Calculated properties

compound	case	theory	remark	activation energy from the adsorbed state [eV]	transition state energy ETS referenced to the non-interacting reactants [eV]	activation barrier for the reverse reaction, starting from the adsorbed products [eV]
α-cristobalite SiO2(101) slab with 4.9 single Si–OH groups per square nanometer of surface	reaction O-WF5* + glycol → O-WF4(OCH2CH2OH)* + HF (co-reactant's ligand exchange; following O-H* + WF6 → O-WF5* + HF; the grafted W is bonded to one O of the surface), 1.63 nm² surface cell	rev-vdW-DF2//r²SCAN+rVV10	r2SCAN+rVV10 missed its lab check on barriers	0.82	-0.20	0.82